Simulation summary

compound & symmetry & system & functional & remark & result \\
\hline
an In vacancy near the interface of pseudomorphic In0.5Ga0.5As on InP(001) & - & 2.2 Å into the In0.5Ga0.5As from interface 1, at a site bonded to 4 As & HISS & one site in one model; a metastable level in HSE06; the defect moves or rebonds away from this site; the same calculation in HSE06 missed its lab check & transition level above valence band of In0.5Ga0.5As (+3/+2) 0.36 eV \\
atomic nitrogen adsorbed on molybdenum (110) with PF$_{3}$ preadsorbed at 3.6 per nm² & - & 1.12 nm² surface supercell & rev-vdW-DF2 & - & net Bader charge on the adsorbate -1.19 e; work function change on adsorption 0.20 eV; highest harmonic wavenumber of the adsorbate 561 cm-1 \\
Zn diffusion along the coincidence interface of Cu(111) with bcc Ta(110) & - & 14:10 interface supercell, azimuthal rotation 10.2°, misfit strain of 3.1% and -2.7% taken up by Ta & RPBE & the same calculation in r2SCAN missed its lab check; an idealized interface & migration barrier of the pair of substitutional Zn and a vacancy on Cu sites (along [-101]) 0.97 eV; migration barrier of the pair of substitutional Zn and a vacancy on Cu sites (along [1-21]) 0.97 eV \\
hydroxylated bixbyite In2O3(111), with 3.4 bridging OH per nm² & - & reaction O-Sn(iPr)(NMe2)2* + H2O → O-Sn(iPr)(NMe2)(OH)* + HNMe2 (co-reactant's ligand exchange; following O-H* + Sn(iPr)(NMe2)3 → O-Sn(iPr)(NMe2)2* + HNMe2; the grafted Sn is bonded to one O of the surface), 1.78 nm² cell & r2SCAN+rVV10 & - & length of the new Sn-O bond in the product 2.03 Å \\
solid B3S3Br3 (SMILES BrB1SB(Br)SB(Br)S1) & - & molecular crystal, space group P21/c, 4 formula units per primitive cell & r2SCAN-D4//rev-vdW-DF2 & the same calculation in rev-vdW-DF2 missed its lab check on differences between like compounds; melting and decomposition are ignored & log10 of the vapor pressure in Pa (25 °C) 1.6; log10 of the vapor pressure in Pa (50 °C) 2.7; log10 of the vapor pressure in Pa (100 °C) 4.3; log10 of the vapor pressure in Pa (150 °C) 5.5; sublimation temperature at a vapor pressure of 1 Torr 310 K \\
(CH$_{3}$)$_{3}$CNH$_{2}$* → CH$_{3}$C(CH$_{2}$)(CH$_{3}$)NH$_{2}$* + H* on Rh(111) at a MeCp precoverage of 1.9 nm⁻² & - & 1.57 nm² surface supercell & RPBE//rev-vdW-DF2 & any barrier to entering the layer is left out & energy of the transition state relative to the gas-phase reactant 1.32 eV \\
amorphous SiOₓ with x = 1.5 (modelled as Si44O66) & - & one NH3 molecule, at one cell's bottleneck, in a ring of 8 Si and 7 O atoms, centred 1.72 Å from the nearest atom of the undisturbed glass, closest contact H to O 1.90 Å & transition-state theory on r2SCAN+rVV10 & not checked against measurements; the glass is a bond-switching model; for the intact gas, which may also react with the glass; uncertain by an order of magnitude or more; a real film may be far more permeable & log10 of the permeability in mol/(m s Pa) (that cell's, dilute gas, 200 °C) -24.3; log10 of the permeability in mol/(m s Pa) (that cell's, dilute gas, 400 °C) -21.8; log10 of the permeability in mol/(m s Pa) (that cell's, dilute gas, 900 °C) -19.1 \\
α-Al$_{2}$O$_{3}$ & - & Co at the Al position, charge +1, spin 1/2, about C3 symmetry, nucleus: O with 4 Al at 1.83 to 1.98 Å, 3.79 Å from the atom with the most spin, mean of 3 alike & r2SCAN on HSE06 geometries & in a test radical the isotropic part was over 25% off the all-electron value & isotropic ¹⁷O hyperfine coupling a -0.81 MHz; axial ¹⁷O hyperfine coupling b (A∥ = a + 2b) -0.51 MHz \\
amorphous HfSiO4 & - & reaction Hf-O + CH3OH → Hf-OCH3 + H-O of one molecule with one Hf-O bond, at one 2 Å bond picked for a low transition state, with the attacked Hf bonded to 6 O, and the leaving O to 1 Si and 1 Hf at an angle of 164° to the bond & PBE0-D3(BJ) on r2SCAN+rVV10 geometries & a learned potential made the glass & calculated gap of the cell at Γ (before the molecule comes) 6.72 eV; calculated gap of the cell at Γ (with the molecule beside it, before it reacts) 6.79 eV; calculated gap of the cell at Γ (at the transition state) 6.83 eV; calculated gap of the cell at Γ (in the product) 6.80 eV \\
SiH2I adsorbed on Si-terminated NiSi2(111) precovered with 7.8 CO per nm² & - & 1.15 nm² cell & rev-vdW-DF2 & the layer has a lower arrangement that the search missed; the layer is metastable & net Bader charge on the adsorbate 0.08 e; work function change on adsorption 0.03 eV; highest harmonic wavenumber of the adsorbate 2175 cm-1 \\
non-crystalline Ga-Zn oxide of metal composition Ga:Zn = 5:1 & - & O atom (bonded to 2 Ga and 1 Zn; 3.67 Å from the defect) at interstitial H (charge -1; as H on metal; nearest metals Ga at 1.6 Å, Ga at 2.3 Å, Ga at 2.8 Å, Ga at 2.9 Å and Zn at 3.0 Å) & HSE06 on r2SCAN geometries & such values missed their lab check; a learned potential made the glass; usually not the lowest form at this charge & quadrupole coupling C_Q of ¹⁷O 5.28 MHz \\
zinc-blende SiGe & - & Fe at the Si position, chemically ordered alloy, most stable configuration at every charge state & HSE & not checked against measurements & relaxation volume (charge -1, Fermi level at the valence band top) 4.0 Å³; relaxation volume (charge -1, Fermi level at the conduction band bottom) 6.8 Å³; slope of the formation energy with tensile biaxial strain in the (001) plane (charge -1, Fermi level at the valence band top) -27 meV/%; slope of the formation energy with tensile strain under uniaxial stress along [110] (charge -1, Fermi level at the valence band top) -13 meV/% \\
cubic Y2O3 & Ia-3 & Mn on Y's site, charge +1, spin 3/2, on the Y site with 6 O at a mean 2.28 Å, about S6 symmetry, nucleus: Y with 6 O at 2.24 to 2.37 Å, 3.44 Å from the atom with the most spin, mean of 6 alike & HSE & - & net spin on the atom (in its Voronoi cell) 0.002 electrons; net s spin on the atom (in its PAW sphere) 0.001 electrons; net p spin on the atom (in its PAW sphere) 0.002 electrons; net d spin on the atom (in its PAW sphere) 0.002 electrons \\
ZrF$_{3}$-NH$_{2}$ + HF/H$_{3}$O⁺ reaction (aq, Zr–N cleavage, cluster model of oxidized Zr nitride surface) & - & 1 M pre-complexed etchant, +3 explicit H2O, new metal-ligand bond forms first & r2SCAN-D4/SMD//B3LYP-D4 & this method missed its lab check; the change with temperature is unreliable; the metal has fewer neighbors than in many solids, so may react far more easily than its film; the metal may hold too few waters; ωB97M-V's barriers on metals are below measured ones & log10 of the Eyring rate per bond in s⁻¹ (80 °C, 1 mol/L of preassociated etchant) 5.3 \\
near-interfacial oxygen vacancy in the GeO$_{2}$/Ge(110) system & - & site in the amorphous GeO$_{2}$ film, 0.6 Å off interface 1, CN = 2 (Ge) & TASK & one site in one model; one charge is only metastable; the same calculation in HSE06 missed its lab check & transition level above valence band of Ge (+2/+1) -0.77 eV; transition level above valence band of Ge (+2/0) -1.02 eV; transition level above valence band of Ge (+1/0) -1.28 eV \\
zinc-blende GaSb & - & S at the Sb position, 1×10²⁰ cm⁻³ of defects in the +1 charge state, neglecting phonon-carrier scattering & PBEsol (partly with r2SCAN force constants) + T-matrix and Boltzmann transport & the same calculation in r2SCAN missed its lab check on dopants that give free carriers; the defect's scattering is probably a little low; the host's gap nearly or wholly closes in this functional & lattice thermal conductivity at 300 K (free paths limited by boundaries to 20 nm) 3.40 W/(m K); lattice thermal conductivity at 300 K (free paths limited by boundaries to 100 nm) 6.98 W/(m K); lattice thermal conductivity at 300 K (free paths limited by boundaries to 1000 nm) 13.9 W/(m K) \\